Computed values

We ran GW (G0W0@PBE) on HfSnS<sub>2</sub>Se<sub>2</sub> in P3m1 and found that its theoretical smallest direct gap is 1.873 eV.

We ran PBE on Ni2GaAl in P4/mmm (-1% biaxial strain in the (110) plane) and found that its lattice constant a is 4.103 Å, its lattice constant c is 2.898 Å, its density is 7.288 g/cm³, its mean distance to the nearest neighbour is 2.512 Å, its shortest distance from Ga to its first shell of neighbours is 2.512 Å and its longest distance from Ga to its first shell of neighbours is 2.512 Å.

We ran PBE on ordered Ge<sub>0.25</sub>Si<sub>0.75</sub>O<sub>2</sub> in Pmmm (at 15 gigapascals) and found that its theoretical smallest direct gap is 4.645 eV.

We ran PBE on InAsO4 in Cmmm and found that its lowest optical phonon at the zone centre (negative if imaginary) is 59.04 cm⁻¹.

We ran r2SCAN0 on KScTi2O6 in Amm2 and found that its theoretical band gap is 5.0 eV.

When cadmium thioaluminate in Fd-3m (fixed ZnAl<sub>2</sub>S<sub>4</sub> cell) is calculated with PBEsol, the mean distance to the nearest neighbour is 2.370 Å and the mean distance from the Cd site to its 4 nearest neighbours is 2.394 Å.

When YBaCuFeO<sub>5</sub> in P4mm is calculated with CHGNet 0.3.0 (machine-learned potential), the volume is 14 Å³/atom.

We ran PBEsol on Ta<sub>5</sub>MoN<sub>6</sub> in P-6m2 ((0001) biaxial strain, ε = +1.2%) and found that its density of states within about 0.4 eV of the Fermi level is 0.167 states/eV per atom, its energy relative to the unstrained cell is 7.223 meV/atom and its mean in-plane stress, positive in tension is 9.199 GPa.

We ran r2SCAN on Ce<sub>3</sub>HfO<sub>8</sub> in P4/mmm and found that its volume is 13 Å³/atom.

We ran MACE-MPA-0 (machine-learned potential) on Al<sub>2</sub>Hf<sub>2</sub>O<sub>7</sub> in C2/m (remark: without LO-TO splitting) and found that its top optical phonon is 881 cm-1.

When a freestanding sheet of Sc<sub>2</sub>SeTe<sub>2</sub> (uniaxial strain of +2.4% in the sheet plane, transverse to the shortest primitive vector) is calculated with HSE06, the electron affinity is 4.4 eV.

When aluminum in Im-3m is calculated with PBE (remark: doubtful: it includes the strain energy of another functional's geometry), the energy relative to the fcc structure is 109.0 meV/atom.

When Al4GeSiS10 in Pmn21 (+0.8% biaxial strain in the (001) plane) is calculated with PET-OMat-S (machine-learned potential), the volume is 22 Å³/atom.

When Mo<sub>6</sub>GaAs in Pm-3 is calculated with PBE, the density is 9.832 g/cm³, the mean distance to the nearest neighbour is 2.550 Å, the lattice constant a is 4.955 Å and the mean distance from the As site to its 12 nearest neighbours is 2.770 Å.

We ran r2SCAN+rVV10 on VSSe in P-6m2 and found that its net moment is 0.3 μB/atom.

We ran GFN1-xTB (tight binding) on ordered In<sub>0.5</sub>Ga<sub>0.25</sub>Al<sub>0.25</sub>N in P3m1 (uniaxial strain ε = -1.2% along [0001]) and found that its energy relative to the unstrained cell is 0.884 meV/atom and its uniaxial stress, positive in tension is -1.572 GPa.

We ran PBE on InHgAsS<sub>3</sub> in Cc ((001) biaxial strain, ε = -0.75%) and found that its hole mass (harmonic mean over directions) is 0.582 m_e, its energy relative to the unstrained cell is 0.199 meV/atom and its mean in-plane stress, positive in tension is -0.124 GPa.

When Rb<sub>3</sub>Fe<sub>2</sub>ZnF<sub>9</sub> in P6<sub>3</sub>/mmc is calculated with r2SCAN, the net moment is 0.5 μB/atom.

We ran LDA on ScIn<sub>3</sub>Al<sub>2</sub>N<sub>6</sub> in P3m1 and found that its hole mass (harmonic mean over directions) is 0.562 m_e.

When AuBiO<sub>2</sub> in P4mm is calculated with PBE+D3(BJ), the energy of formation is -0.3 eV/atom.

When Cu3HgC in Pm-3m (-1.2% biaxial strain in the (001) plane) is calculated with PBE, the theoretical band gap is 0.0 eV.

We ran PBE+U on CsCrTa<sub>2</sub>O<sub>7</sub> in Pmc2<sub>1</sub> and found that its largest spin moment on one atom is 3.020 μB.

When Hf<sub>4</sub>SO<sub>7</sub> in P1 (+2% axial strain along [010] at fixed cross-section) is calculated with LDA (remark: doubtful), the hole mass (harmonic mean over directions) is 1.579 m_e.

We ran PBE on AgCuNiSn in F-43m (+1.5% equibiaxial strain in (001), other strain components zero) and found that its theoretical band gap is 0.0 eV.